Formula; Space group; Case; Functional; Result
TiCu₂Rb₂S₄; P4₂/mcm, no. 132; geometry: r2SCAN; B3LYP; calculated least direct gap 3.37 eV
AuTeI; P2₁/c, no. 14; -; BEEF-vdW; formation energy -0.1 eV/atom